Computed values

Crystal & Symmetry & Case & Method & Remark & Result \\
\hline
cubic Cu & No. 225 & platinum on a copper site at a coherent twin boundary (CTB) on (111) & RPBE on r2SCAN geometries & not checked against measurements & segregation energy at the site closest to the fault plane (negative = bound) 0.005 eV; segregation energy at the lowest-energy site near the fault (negative = bound) -0.003 eV \\
oxygen substituting for a single silicon atom 0.6 Å beneath the nickel-terminated (100) surface of delta-Ni$_2$Si & - & axes b < a < c & r2SCAN+rVV10 on rescaled rev-vdW-DF2 geometries & the same calculation in rev-vdW-DF2 missed its lab check on pure metals & solute segregation energy (zero at the corresponding site 3.5 Å deep, negative where this site is more stable) -1.92 eV \\
Ir & Fm-3m & Y on Ir's site at the coherent twin boundary on (111) & PBEsol on r2SCAN geometries & not checked against measurements; the reference site may not be converged & segregation energy at the site closest to the fault plane (negative = bound) -0.118 eV; segregation energy at the lowest-energy site near the fault (negative = bound) -0.175 eV \\
hexagonal Ru & No. 194 & Ga replacing Ru at the peak of the γ-surface path for a 1/3[$\bar{1}$2$\bar{1}$0] displacement on (10$\bar{1}$0) & PBEsol on r2SCAN geometries & not checked against measurements & segregation energy at the site closest to the fault plane (negative = bound) -0.402 eV; segregation energy at the lowest-energy site near the fault (negative = bound) -0.636 eV \\
cubic AsIn & No. 216 & yttrium on an indium site at a coherent twin boundary (CTB) on (111), a rotation twin, charge 0 & HSE06 on r2SCAN geometries & not checked against measurements & segregation energy at the site closest to the fault plane (negative = bound) -0.052 eV \\
SiC & P63mc & As on Si's site at the double Shockley stacking fault (6,2) on (0001), 4H polytype, Zhdanov numbers counted towards the Si face, charge +1 & r2SCAN (VASP) & not checked against measurements; uncertain by about 0.01 eV from the potential step across the fault & energy change on moving the guest from a bulk cubic site on its lower-energy side of the polar fault to the site nearest the fault plane (negative if bound) 0.088 eV; energy change on moving the guest from a bulk cubic site on its lower-energy side of the polar fault to the lowest-energy site near the fault (negative if bound) 0.023 eV \\
AlN & P63mc & Sb on N's site at the I1 stacking fault on (0001), charge 0 & HSE06 on r2SCAN geometries & not checked against measurements & segregation energy at the site closest to the fault plane (negative = bound) -0.343 eV \\
cubic InP & No. 216 & sulfur on a phosphorus site at a coherent twin boundary (CTB) on (111), a rotation twin, charge +1 & PBEsol on rescaled r2SCAN geometries (VASP) & not checked against measurements; uncertain by about 0.005 eV from the potential step across the fault & dopant segregation energy at the site closest to the fault plane, taken from the side of the polar fault with the lower dopant energy, negative values meaning segregation is favored -0.012 eV \\
RuAl & Pm-3m & Mo on Ru's site at the antiphase boundary on (112), with a shift of 1/2[11-1], after sliding sideways from the ideal structure & RPBE on r2SCAN geometries & not checked against measurements & segregation energy at the site closest to the fault plane (negative = bound) -0.964 eV \\
Ag & Fm-3m & Te on Ag's site at the top of the slip by 1/6[11-2] on (111) & RPBE on r2SCAN geometries & not checked against measurements & segregation energy at the site closest to the fault plane (negative = bound) -0.090 eV \\
hexagonal OZn & No. 186 & fluorine on an oxygen site at an I2-type (0001) stacking fault, charge +1 & HSE06 on r2SCAN geometries & not checked against measurements & dopant segregation energy at the site closest to the fault plane, taken from the side of the polar fault with the lower dopant energy, negative values meaning segregation is favored 0.051 eV; dopant segregation energy at the most favorable site near the fault, taken from the side of the polar fault with the lower dopant energy, negative values meaning segregation is favored -0.012 eV \\
cubic Ge & No. 227 & interstitial lithium at an intrinsic stacking fault on the (111) plane, charge +1 & HSE06 on r2SCAN geometries (VASP) & not checked against measurements; the reference site may not be converged & segregation energy for the most stable site in the planar fault, with negative values meaning binding -0.100 eV \\
Si-terminated IrSi(011) surface with one Si atom at 1.5 Å depth replaced by Sn & - & axes b < a < c & rev-vdW-DF2 & this method missed its lab check on pure metals; metastable, as the impurity lies lower away from the site; reference state: a whole plane shifted sideways, so it may depend on the slab's size & solute segregation energy (zero at the corresponding site 4.5 Å deep, negative where this site is more stable) 0.17 eV \\
hexagonal Re & No. 194 & aluminum on a rhenium site at an I2-type (0001) stacking fault & PBEsol on r2SCAN geometries & not checked against measurements; the reference site may not be converged & segregation energy at the site closest to the fault plane (negative = bound) 0.053 eV; segregation energy at the lowest-energy site near the fault (negative = bound) -0.052 eV \\
hexagonal GaN & No. 186 & substitutional Y on the Ga site at the (11$\bar{2}$0) prismatic stacking fault, with a shift of 1/2[1-101], charge 0 & HSE06 on r2SCAN geometries & not checked against measurements & segregation energy at the site closest to the fault plane (negative = bound) -0.315 eV \\
cubic Au & No. 225 & rhenium on a gold site at a coherent twin boundary (CTB) on (111) & PBEsol on r2SCAN geometries & not checked against measurements; this method finds another magnetic state & segregation energy at the site closest to the fault plane (negative = bound) 0.095 eV; segregation energy at the lowest-energy site near the fault (negative = bound) 0.068 eV \\
cubic Al$_3$Sc & No. 221 & Cr_Sc at the (111) SISF, with a shift of 1/3[-1-12] & RPBE on r2SCAN geometries & not checked against measurements; the reference site may not be converged & segregation energy at the site closest to the fault plane (negative = bound) -0.155 eV \\
cubic AsGa & No. 216 & beryllium at a substitutional gallium site at the extrinsic stacking fault on the (111) plane, charge -1 & HSE06 on r2SCAN geometries (VASP) & not checked against measurements; uncertain by about 0.005 eV from the potential step across the fault & dopant segregation energy at the site closest to the fault plane, taken from the side of the polar fault with the lower dopant energy, negative values meaning segregation is favored 0.014 eV \\
cubic Mo & No. 229 & Ag replacing Mo at the peak of the γ-surface path for a 1/2[11$\bar{1}$] displacement on (112) & PBEsol on r2SCAN geometries & not checked against measurements & segregation energy at the site closest to the fault plane (negative = bound) -0.914 eV \\
Ni in place of one Si atom 2.1 Å below the Sc-terminated ScSi(010) surface & - & axes c < a < b & r2SCAN+rVV10 on rescaled rev-vdW-DF2 geometries & the same calculation in rev-vdW-DF2 missed its lab check on pure metals; reference state: run without spin, though it may be magnetic & solute segregation energy (zero at the corresponding site 5.4 Å deep, negative where this site is more stable) -0.27 eV \\
cubic GaP & No. 216 & substitutional Ge on the Ga sublattice at an anti-phase boundary on (110), after sliding sideways from the ideal structure, charge +1 & HSE06 on r2SCAN geometries (VASP) & not checked against measurements; the reference site may not be converged & segregation energy at the site closest to the fault plane (negative = bound) -0.398 eV \\
cubic AlRh & No. 221 & substitutional Sc on the Al sublattice at an anti-phase boundary on (110), with a shift of 1/2[1-11], after sliding sideways from the ideal structure & RPBE on r2SCAN geometries & not checked against measurements & segregation energy at the site closest to the fault plane (negative = bound) -0.042 eV \\
Al-terminated (001) surface of θ-CuAl$_2$ with one first-layer Al atom replaced by N & - & N relaxes off the site & RPBE on rescaled rev-vdW-DF2 geometries & the same calculation in rev-vdW-DF2 missed its lab check on pure metals; reference state: metastable, as a structure with a displaced host atom lies lower & solute segregation energy (zero at the corresponding site 4.7 Å deep, negative where this site is more stable) -0.42 eV \\
cubic W & No. 229 & lead on a tungsten site at a coherent twin boundary (CTB) on (112) & r2SCAN meta-GGA & not checked against measurements & segregation energy at the site closest to the fault plane (negative = bound) -0.357 eV; segregation energy at the lowest-energy site near the fault (negative = bound) -0.571 eV \\